DFT results

When Ga<sub>2</sub>PtSiSr (I4mm, #107) is calculated with PET-MAD-S 1.6 (machine-learned potential), the second-order elastic constant C<sub>44</sub> is 42.51 GPa, the Poisson's ratio (Voigt–Reuss–Hill average) is 0.298, the v<sub>L</sub> (polycrystal) is 4.060 km/s, the isotropic aggregate V<sub>S</sub> is 2.177 km/s and the Θ<sub>D</sub> (elastic) is 267.3 K. We ran SevenNet-l3i5 (machine-learned potential) on SmB5C (P4mm) and found that its second-order elastic constant C<sub>44</sub> is 31.18 GPa, its Poisson's ratio (Voigt–Reuss–Hill average) is 0.338, its v<sub>L</sub> (polycrystal) is 6.808 km/s, its isotropic aggregate V<sub>S</sub> is 3.368 km/s and its Θ<sub>D</sub> (elastic) is 527.0 K. When Cu<sub>3</sub>Mg<sub>2</sub>Pd (R-3m, #166) is calculated with EAM (force field), the second-order elastic constant C<sub>44</sub> is 34.94 GPa, the Poisson's ratio (Voigt–Reuss–Hill average) is 0.348, the v<sub>L</sub> (polycrystal) is 5.019 km/s, the isotropic aggregate V<sub>S</sub> is 2.425 km/s and the Θ<sub>D</sub> (elastic) is 324.0 K. We ran MACE-MPA-0 (machine-learned potential) on CdPt<sub>2</sub>Sc (P4/mmm, #123) and found that its second-order elastic constant C<sub>44</sub> is 66.04 GPa and its Poisson's ratio (Voigt–Reuss–Hill average) is 0.351. When Pd<sub>2</sub>PtSc (P4/mmm, #123) is calculated with SevenNet-0 (machine-learned potential), the second-order elastic constant C<sub>44</sub> is 52.49 GPa, the Poisson's ratio (Voigt–Reuss–Hill average) is 0.368, the v<sub>L</sub> (polycrystal) is 4.186 km/s, the isotropic aggregate V<sub>S</sub> is 1.911 km/s and the Θ<sub>D</sub> (elastic) is 253.8 K. When Ti4SiC2N3 (R3m) is calculated with PET-OMat-S (machine-learned potential), the second-order elastic constant C<sub>44</sub> is 145.5 GPa, the Poisson's ratio (Voigt–Reuss–Hill average) is 0.247, the v<sub>L</sub> (polycrystal) is 9.415 km/s, the isotropic aggregate V<sub>S</sub> is 5.456 km/s and the Θ<sub>D</sub> (elastic) is 849.1 K. We ran SevenNet-l3i5 (machine-learned potential) on Co2PtNi2Al5 (P4mm) and found that its second-order elastic constant C<sub>44</sub> is 70.06 GPa, its Poisson's ratio (Voigt–Reuss–Hill average) is 0.375, its v<sub>L</sub> (polycrystal) is 5.532 km/s, its isotropic aggregate V<sub>S</sub> is 2.476 km/s and its Θ<sub>D</sub> (elastic) is 358.6 K. When Pt<sub>2</sub>Ta<sub>3</sub>TiW<sub>2</sub> (I4mm, #107) is calculated with EAM (force field), the second-order elastic constant C<sub>44</sub> is 97.87 GPa, the Poisson's ratio (Voigt–Reuss–Hill average) is 0.344, the v<sub>L</sub> (polycrystal) is 4.197 km/s, the isotropic aggregate V<sub>S</sub> is 2.047 km/s and the Θ<sub>D</sub> (elastic) is 266.4 K. We ran PET-OMat-S (machine-learned potential) on C<sub>2</sub>CaCoOs (I-4m2, #119) and found that its second-order elastic constant C<sub>44</sub> is 15.84 GPa and its Poisson's ratio (Voigt–Reuss–Hill average) is 0.316. When K<sub>2</sub>MgS<sub>4</sub>Sn (P-42m, #111) is calculated with SevenNet-l3i5 (machine-learned potential), the second-order elastic constant C<sub>44</sub> is 4.77 GPa and the Poisson's ratio (Voigt–Reuss–Hill average) is 0.379. When Ca<sub>3</sub>O<sub>6</sub>S (R-3, #148) (on the lattice of Ca3SeO6) is calculated with MACE-MPA-0 (machine-learned potential), the second-order elastic constant C<sub>44</sub> is 43.17 GPa, the Poisson's ratio (Voigt–Reuss–Hill average) is 0.215, the v<sub>L</sub> (polycrystal) is 6.654 km/s, the isotropic aggregate V<sub>S</sub> is 4.010 km/s and the Θ<sub>D</sub> (elastic) is 565.7 K. We ran PET-OMAD-S (machine-learned potential) on Ag<sub>6</sub>InSn (P-6m2, #187) and found that its second-order elastic constant C<sub>44</sub> is 30.20 GPa, its Poisson's ratio (Voigt–Reuss–Hill average) is 0.358, its v<sub>L</sub> (polycrystal) is 3.572 km/s, its isotropic aggregate V<sub>S</sub> is 1.680 km/s and its Θ<sub>D</sub> (elastic) is 215.1 K.